1. an isolated pair of neutral Nb and Xe atoms, lowest electronic state found, spin-unrestricted: scalar-relativistic r2SCAN expectation value of S² (1.4 Å apart) 8.78, expectation value of S² (1.5 Å apart) 8.77, expectation value of S² (1.6 Å apart) 8.76, expectation value of S² (1.8 Å apart) 8.76, expectation value of S² (2 Å apart) 8.76, expectation value of S² (2.2 Å apart) 8.76
2. Cr–Ru pair (neutral atoms, isolated), for the lowest-energy unrestricted determinant found: scalar-relativistic r2SCAN expectation value of S² (2 Å apart) 3.78
3. Ge–Au pair (neutral atoms, isolated), for the lowest-energy unrestricted determinant found: scalar-relativistic r2SCAN expectation value of S² (0.35 Å apart) 1.17, expectation value of S² (0.4 Å apart) 0.78, expectation value of S² (0.45 Å apart) 0.77, expectation value of S² (0.5 Å apart) 0.76, expectation value of S² (0.6 Å apart) 0.76, expectation value of S² (0.7 Å apart) 0.76
4. Si–Cd pair (neutral atoms, isolated), for the lowest-energy unrestricted determinant found: scalar-relativistic r2SCAN expectation value of S² (1.1 Å apart) 2.01, expectation value of S² (1.2 Å apart) 2.01, expectation value of S² (1.3 Å apart) 2.01, expectation value of S² (1.4 Å apart) 2.01, expectation value of S² (1.5 Å apart) 2.01, expectation value of S² (1.6 Å apart) 2.01